Computed values

## YSc2InN4 (P4/mmm)
PBE results
Debye characteristic temperature from elastic data: 636.3 K

## CsAuO (Cmcm)
PBE+U+D3 results
Debye characteristic temperature from elastic data: 91.85 K